{"compound": "amorphous InGaZnO4 (cooled at 270 K/ps)", "system": "O atom (neighbours Zn at 1.92 Å (which has 4 O), Zn at 2.03 Å (4 O), In at 2.09 Å (6 O), In at 2.28 Å (6 O); 1.77 Å from the defect) at an O vacancy (charge +2; the missing O was bonded to 1 In, 1 Ga and 2 Zn; nearest metals Zn at 1.6 Å, In at 2.3 Å, Zn at 2.3 Å, Ga at 2.7 Å and In at 3.4 Å), 1 eV broadening, energy scale calibrated to ZnO's measured peak", "method": "r2SCAN with a full core hole", "remark": "not checked against measurements; a learned potential made the glass", "absolute height of the 1st of 3 peaks in the oxygen K-edge absorption spectrum [Mb]": 1.06, "X-ray absorption cross-section σ at the 2nd of 3 O K-edge peaks [Mb]": 0.84, "O K-edge XANES peak cross-section (peak 3 of 3) [Mb]": 0.39}